Simulation summary

1. Hf2Si3C5 in P3m1: r²SCAN computed widest gap near the Fermi level 1.478 eV, computed gap between filled and empty levels 1.478 eV
2. ordered Si0.5Ge0.5 in #4, neutral v_Si center (site 1 of 8), 32-atom cell: r²SCAN computed widest gap near the Fermi level 0.216 eV, computed gap between filled and empty levels 0.000 eV [experiment: Si0.5Ge0.5 (alloy, amorphous): optical gap 1.45 eV (film, hydrogenated a-Si,Ge:H, about 50 at.% Ge, glow discharge, Tauc plot)]
3. α-Ga2O3 in R-3c, neutral Ga vacancy, 40-atom cell: WC computed widest gap near the Fermi level 2.454 eV, computed gap between filled and empty levels 0.000 eV [experiment: undoped Ga2O3 (α, corundum, R-3c): band gap 5.1 eV]
4. LiNbF6 in #148: HSE06@PBE computed widest gap near the Fermi level 8.103 eV, computed gap between filled and empty levels 8.103 eV